{"compound": "Mn₉CoAl₁₀ intermetallic", "space_group": "No. 83", "method": "r2SCAN", "E_form [eV atom⁻¹]": -0.32}
{"compound": "CuAl2Si4O12", "space_group": "P-1", "method": "r2SCAN+U+rVV10", "E_form [eV atom⁻¹]": -2.88}
{"compound": "Hf11Ge2N10", "space_group": "R-3m", "method": "r2SCAN", "E_form [eV atom⁻¹]": -1.67}
{"compound": "LiMg7Sn3VO16", "space_group": "P2", "method": "r2SCAN", "E_form [eV atom⁻¹]": -2.51}
{"compound": "Ba₃Cu₂O₆ (barium copper oxide)", "space_group": "No. 139", "method": "r2SCAN", "E_form [eV atom⁻¹]": -1.88}
{"compound": "Ge34Sb5", "space_group": "P-1", "method": "r2SCAN+rVV10", "E_form [eV atom⁻¹]": 0.07}
{"compound": "CrC₇O₅NHF₂", "space_group": "No. 2", "method": "r2SCAN+rVV10", "E_form [eV atom⁻¹]": -0.71}
{"compound": "HfTe₄ (hafnium telluride)", "space_group": "No. 11", "method": "r2SCAN+rVV10", "E_form [eV atom⁻¹]": -0.57}